Computed values

compound  symmetry  method  theoretical electronic band gap [eV]
CsNa2As  #225  PBE0-1/3  2.26